{"formula": "Cd2Zn3S2Se3", "sg": "Imm2", "xc": "HSE06", "computed E_gap [eV]": 2.02}
{"formula": "orthorhombic Cu2GeSe3", "xc": "PBEsol", "density [g cm⁻³]": 5.696, "⟨dNN⟩ [Å]": 2.374, "a-axis lattice constant [Å]": 3.977, "unit cell dimension b [Å]": 11.67, "lattice constant c [Å]": 5.487, "average distance from the Se site to its 4 nearest neighbors [Å]": 2.399, "experiment": "density = 5.57 g/cm³, a = 5.589, c = 5.485 Å (298 K, on the paper's own axes)"}
{"formula": "Na2CaHfTe4", "sg": "P2/m", "case": "(001) plane strained biaxially by -1.6%", "xc": "HISS+SOC", "computed direct gap Eg,dir [eV]": 0.780, "strain energy [meV per atom]": 3.613, "average in-plane stress (tensile positive) [GPa]": -1.204}
{"formula": "Zn4SnSe5", "sg": "I4/mmm", "xc": "PBEsol", "lowest optical-branch frequency at the BZ center (negative for an imaginary mode) [cm^-1]": -32.12}
{"formula": "KFeO6Cl", "sg": "P312", "xc": "HSE06", "remark": "without LO-TO splitting", "ω_max(Γ) [cm^-1]": 851}
{"formula": "K2AsF5", "sg": "I4mm", "xc": "HSE06", "remark": "without LO-TO splitting", "ω_max(Γ) [cm^-1]": 636}
{"formula": "Mn5Al3", "sg": "Im-3m", "xc": "PBEsol", "bulk modulus B [GPa]": 178}
{"formula": "Cu2InGaSe4", "sg": "I-4", "xc": "PBEsol", "isotropic aggregate VS [km s⁻¹]": 2.129, "θD from elastic constants [K]": 250.5}
{"formula": "YIn4N5", "sg": "I-4m2", "xc": "HSE06", "E_form [eV/atom]": -0.23}
{"formula": "Sr2OsGa", "sg": "R3m", "xc": "PBEsol", "single-crystal elastic constant C33 [GPa]": 22.30, "single-crystal elastic constant C44 [GPa]": 3.64, "free-carrier plasma energy averaged over all directions [eV]": 3.253, "free-carrier plasma energy in the ab plane [eV]": 3.277, "bare c-axis plasma frequency ωp,c [eV]": 3.205, "(ρλ)_avg over directions [10⁻¹⁶ Ω m²]": 19.86}
{"formula": "HfNi2Si2", "sg": "I4/mmm", "xc": "PBEsol+DMFT", "maximum dynamically screened moment of a d shell in the paramagnetic state [μ_B]": 0.048, "largest instantaneous d-shell moment m_inst [μ_B]": 0.963, "ratio of the quasiparticle effective mass to the band mass": 1.133}
{"formula": "Ta2ZrSi2C5", "sg": "P3m1", "xc": "OFR2", "computed E_gap [eV]": 0.00}